Computed values

interstitial F near the interface of amorphous Al2O3 on amorphous InGaZn4O7, 0.1 Å into the amorphous Al2O3 from interface 1, bonded to 1 Al + 1 Zn at charge +1, bonded to 2 Al at charge -1 by HSE (remark: one site in one model; shallow levels aren't counted; includes a wider rearrangement of the stack; the defect moves or rebonds away from this site) => equilibrium charge state for E_F = E_VBM of a-InGaZn4O7 1 e, q at E_F = E_CBM of amorphous InGaZn4O7 -1 e
N replacing O near the interface of an amorphous HfO2 layer on amorphous InGaZn4O7, 1.9 Å into the amorphous InGaZn4O7 from interface 2, at a site bonded to 1 Ga + 1 In + 2 Zn by r²SCAN (remark: one site in one model; shallow levels aren't counted; a nearby site is lower; a lower state of another sort isn't counted; includes a wider rearrangement of the stack; a more oxidized form may be more stable) => equilibrium charge state for E_F = E_VBM of a-InGaZn4O7 5 e, q at E_F = E_CBM of amorphous InGaZn4O7 -1 e